{"compound": "the reaction Ir(hfac)(CO)2* + H* → Ir(CO)2* + Hhfac* on Ir(211) precovered with 5.5 H per nm²", "system": "1.82 nm² cell, Hhfac: hexafluoroacetylacetone (enol), hfac: hexafluoroacetylacetonate", "method": "r2SCAN+rVV10//rev-vdW-DF2", "remark": "the same calculation in rev-vdW-DF2 missed its lab check on clean surfaces' barriers", "energy barrier measured from the isolated adsorbed reactants [eV]": 0.92}
{"compound": "hydroxylated α-Al2O3(0001), with 15.3 bridging OH per nm²", "system": "reaction O-H* + SnMe(NMe2)3 → O-SnMe(NMe2)2* + HNMe2 (first ligand exchange), 1.37 nm² cell", "method": "r2SCAN+rVV10", "remark": "this method missed its lab check on barriers; includes a rearrangement after desorption", "overall barrier height including desorption, max(E_j − E_i) over all states i and later states j [eV]": 0.70}